amorphous InGaZnO4, Zn atom (neighbours O at 1.88, 1.99 and 2.02 Å; nearest metal Ga at 2.84 Å; 1.96 Å from the defect) at an O vacancy (charge +1; the missing O was bonded to 1 Ga and 3 Zn; nearest metals Ga at 1.6 Å, Zn at 2.0 Å, Zn at 2.7 Å, Zn at 2.8 Å and Ga at 3.6 Å)
functional: LAK on r2SCAN geometries
remark: a learned potential made the glass; this form is never the stable one in HSE06
integrated s spin density within the atom's PAW sphere: 0.008 electrons
p-electron spin moment of the atom within its PAW sphere: 0.027 electrons
d-orbital spin population in the atom's PAW sphere: 0.023 electrons